{"formula": "wurtzite ZnO", "sg": "P63mc", "case": "Cu on Zn's site next to a vacancy of Zn, charge +1, spin 2, about C1 symmetry, nucleus: Cu with 4 O at 1.82 to 1.94 Å, part of the defect and with the most spin", "xc": "r²SCAN on HSE06 geometries", "remark": "transition-metal guests' couplings missed their lab check; the ground state is unsure; sensitive to the k-mesh; the orbital term is left out, and may be large", "axial ⁶³Cu hyperfine coupling b (A∥ = a + 2b) [MHz]": -12.7}